Calculated properties

According to DFT-r2SCAN, SrAl2O(BO3)2 in R32 has an electronic permittivity of 2.37, a lowest optical vibration at Γ of 27 cm⁻¹ and a highest vibration at Γ, with the longitudinal shift of 1407 cm⁻¹. At the DFT-r2SCAN level, KPt2Zn2 in I4/mmm shows a formation energy of -0.35 eV/atom. According to DFT-r2SCAN, Sc6O5N in P-3m1 has a logarithmic mean energy of the phonons that couple in r2SCAN of 18.5 meV, a London penetration depth without defects in r2SCAN of 52 nm, a coherence length without defects in r2SCAN of 27 nm, a spread of the superconducting gap over the Fermi surface in r2SCAN of 57 %, a product of λ and the phonons' mean square energy in r2SCAN of 819 meV² and a depairing current density without defects of 142 MA/cm². According to DFT-r2SCAN, V3BeN in Cmcm (spin-orbit: if heavy) has a logarithmic mean energy of the phonons that couple of 28.5 meV, a London penetration depth without defects in r2SCAN, with any correction for spin-orbit coupling of 79 nm, a coherence length without defects in r2SCAN, with any correction for spin-orbit coupling of 492 nm and a product of λ and the phonons' mean square energy in r2SCAN, with any correction for spin-orbit coupling of 544 meV².